Task: estimate the r2SCAN+rVV10 result for monoclinic (P21/c) HfO2 with Er on 6.25% of the cation sites and compensating vacancies on 1.56% of the O sites (clamped to the polar phase's (111) plane at 0% biaxial strain, in its own lowest orientation, one quasi-random Hf30Er2O63 cell) (remark: not checked against measurements; the monoclinic phase is strongly distorted).
Answer: mean static relative permittivity at constant strain 23.7, clamped out-of-plane static permittivity, long axis ≈55° and twofold axis ≈55° from the film normal, normal within its acute angle 21.5, tr(ε_∞)/3 4.51, lowest principal static dielectric constant at constant strain 15.7, middle eigenvalue of the static dielectric tensor at fixed strain 22.1 and maximum principal value of the clamped static dielectric tensor (constant strain) 33.4

Task: estimate the GGA-PBEsol result for polar orthorhombic (Pca21) HfO2 with Sr on 6.25% of the cation sites and compensating vacancies on 3.12% of the O sites, with the dopants filling adjacent cation planes in turn, normal to the polar phase's b axis (no applied stress or strain, modeled with a Hf30Sr2O62 cell).
Answer: mean static relative permittivity at constant strain 22.7, ε_11^S (static, a = long axis) 21.2, κ along b (static, fixed strain) 23.3 and low-frequency dielectric constant along [001], the polar axis, at constant strain 23.6

Task: estimate the r2SCAN+rVV10 result for P42/nmc-phase Hf0.5Zr0.5O2 whose cation sites are 6.25% Ca and whose O sites are 3.12% vacant, the vacancies compensating the dopant (lattice-matched to the polar phase's (001) plane under 0% biaxial strain, own minimum-energy orientation, cation disorder from a single Hf15Zr15Ca2O62 SQS) (remark: this method missed its lab check; the tetragonal cell is distorted, and is tetragonal only on average).
Answer: mean static relative permittivity at constant strain 32.3, clamped out-of-plane static dielectric constant with the c axis lying in the film plane 37.2, lowest principal static dielectric constant at constant strain 24.4, middle eigenvalue of the static dielectric tensor at fixed strain 29.9 and maximum principal value of the clamped static dielectric tensor (constant strain) 42.5

Task: estimate the GGA-PBEsol result for anatase-phase TiO2 in which 2 Sc and 1 Mo replace Ti atoms in a cell of 16 formula units (lowest-energy arrangement identified, zero stress, space group P-4m2, ideal anatase setting with a ≤ b, monodomain, clamped (constant-strain) response at 0 K) (remark: the same calculation in r2SCAN+rVV10 missed its lab check; a very soft mode makes the permittivity uncertain along one axis; functionals disagree over twofold along one direction; the soft mode is very sensitive to the pseudopotentials).
Answer: average static permittivity ⟨ε_s⟩ 162, static dielectric constant along a 230, static dielectric constant along b 230 and static dielectric constant along c 25.6

Q: What does LDA give for P42/nmc-phase ZrO2 whose cation sites are 3.12% Sr and whose O sites are 1.56% vacant, the vacancies compensating the dopant (lattice-matched to the polar phase's (001) plane under 0% biaxial strain, own minimum-energy orientation, cation disorder from a single Zr31SrO63 SQS) (remark: the same calculation in r2SCAN+rVV10 missed its lab check; functionals disagree widely)?
A: The mean static relative permittivity at constant strain is 46.5, the clamped out-of-plane static dielectric constant with the c axis lying in the film plane is 59.3, the lowest principal static dielectric constant at constant strain is 21.7, the middle eigenvalue of the static dielectric tensor at fixed strain is 52.5 and the maximum principal value of the clamped static dielectric tensor (constant strain) is 65.4.

Task: estimate the GGA-PBEsol result for HfO2:(Sc,P) in the polar Pca2₁ phase, on 9.38% and 9.38% of cation sites respectively (no applied stress, one SQS realization with cell contents Hf26Sc3P3O64).
Answer: mean static relative permittivity at constant strain 23.0, ε_11^S (static, a = long axis) 20.7, κ along b (static, fixed strain) 22.5 and low-frequency dielectric constant along [001], the polar axis, at constant strain 25.8

Q: What does r2SCAN+rVV10 give for tetragonal ZrO2 in P42/nmc with Ce on 6.25% of cation sites, dopants filling adjacent cation planes in sequence, normal to c of the polar phase (no applied stress or strain, modeled with a Zr30Ce2O64 cell) (remark: this method missed its lab check)?
A: The mean static relative permittivity at constant strain is 47.7, the lowest principal static dielectric constant at constant strain is 19.4, the middle eigenvalue of the static dielectric tensor at fixed strain is 60.6 and the maximum principal value of the clamped static dielectric tensor (constant strain) is 63.0.

Q: What does r²SCAN give for ZrO2 with the monoclinic P21/c structure and 6.25% cationic substitution by Sn (no applied stress, one SQS realization with cell contents Zr30Sn2O64)?
A: The mean static relative permittivity at constant strain is 20.0, the lowest principal static dielectric constant at constant strain is 16.4, the middle eigenvalue of the static dielectric tensor at fixed strain is 20.8 and the maximum principal value of the clamped static dielectric tensor (constant strain) is 22.8.

Task: estimate the LDA result for polar orthorhombic Hf0.5Zr0.5O2 containing Si on 6.25% of cation sites and uncompensated V_O on 1.56% of O sites (no applied stress, one SQS realization with cell contents Hf15Zr15Si2O63) (remark: not checked against measurements).
Answer: mean static relative permittivity at constant strain 25.8, tr(ε_∞)/3 5.31, ε_11^S (static, a = long axis) 19.2, κ along b (static, fixed strain) 27.2 and low-frequency dielectric constant along [001], the polar axis, at constant strain 31.0

Q: What does GGA-PBEsol give for P42/nmc-phase ZrO2 whose cation sites are 6.25% Er and whose O sites are 1.56% vacant, the vacancies compensating the dopant (no applied stress, one SQS realization with cell contents Zr30Er2O63) (remark: the same calculation in r2SCAN+rVV10 missed its lab check)?
A: The mean static relative permittivity at constant strain is 43.4, the lowest principal static dielectric constant at constant strain is 22.4, the middle eigenvalue of the static dielectric tensor at fixed strain is 53.1 and the maximum principal value of the clamped static dielectric tensor (constant strain) is 54.8.

Task: estimate the GGA-PBEsol result for anatase TiO2 with 1 Si for Ti in 16 formula units (stress-free, space group P-4m2, the ideal anatase cell's axes a ≤ b, single domain at 0 K and fixed strain) (remark: the same calculation in r2SCAN+rVV10 missed its lab check).
Answer: average static permittivity ⟨ε_s⟩ 44.8, static dielectric constant along a 53.7, static dielectric constant along b 53.7 and static dielectric constant along c 27.2

Q: What does HSE give for monoclinic (P21/c) ZrO2 with Sm on 6.25% of the cation sites and compensating vacancies on 1.56% of the O sites (stress-free, one quasi-random Zr30Sm2O63 cell)?
A: The mean static relative permittivity at constant strain is 19.3, the lowest principal static dielectric constant at constant strain is 16.7, the middle eigenvalue of the static dielectric tensor at fixed strain is 19.7 and the maximum principal value of the clamped static dielectric tensor (constant strain) is 21.4.

Q: What does r2SCAN+rVV10 give for La-doped m-Hf0.5Zr0.5O2 (P21/c), 6.25 cat% La, with 1.56% compensating O vacancies (lattice-matched to the polar phase's (111) plane under +1% biaxial strain, own minimum-energy orientation, cation disorder from a single Hf15Zr15La2O63 SQS) (remark: not checked against measurements)?
A: The mean static relative permittivity at constant strain is 20.5, the static κ normal to the film at fixed strain, with the long axis about 55° and the 2-fold axis about 55° off the film normal and the normal in the obtuse angle is 21.6, the tr(ε_∞)/3 is 4.87, the lowest principal static dielectric constant at constant strain is 18.2, the middle eigenvalue of the static dielectric tensor at fixed strain is 20.9 and the maximum principal value of the clamped static dielectric tensor (constant strain) is 22.4.

Task: estimate the HSE result for Lu-doped m-Hf0.5Zr0.5O2 (P21/c), 18.8 cat% Lu, with 4.69% compensating O vacancies (no applied stress, one SQS realization with cell contents Hf13Zr13Lu6O61) (remark: the monoclinic phase is strongly distorted).
Answer: mean static relative permittivity at constant strain 17.5, lowest principal static dielectric constant at constant strain 15.8, middle eigenvalue of the static dielectric tensor at fixed strain 17.7 and maximum principal value of the clamped static dielectric tensor (constant strain) 19.2

Task: estimate the HSE result for tetragonal (P42/nmc) HfO2 with Si on 12.5% of the cation sites, with the dopants filling adjacent cation planes in turn, normal to the polar phase's c axis (stress-free, Hf28Si4O64 cell) (remark: the same calculation in r2SCAN+rVV10 missed its lab check; the tetragonal cell is distorted, and is tetragonal only on average).
Answer: mean static relative permittivity at constant strain 25.8, lowest principal static dielectric constant at constant strain 17.6, middle eigenvalue of the static dielectric tensor at fixed strain 29.5 and maximum principal value of the clamped static dielectric tensor (constant strain) 30.5

Task: estimate the LDA result for polar orthorhombic (Pca21) Hf0.5Zr0.5O2 with Sc on 6.25% of the cation sites and compensating vacancies on 1.56% of the O sites ((001) film at +2% biaxial strain, one quasi-random Hf15Zr15Sc2O63 cell) (remark: not checked against measurements).
Answer: mean static relative permittivity at constant strain 24.5, out-of-plane static dielectric constant at fixed strain 24.9, tr(ε_∞)/3 5.28, ε_11^S (static, a = long axis) 21.4, κ along b (static, fixed strain) 27.2 and low-frequency dielectric constant along [001], the polar axis, at constant strain 24.9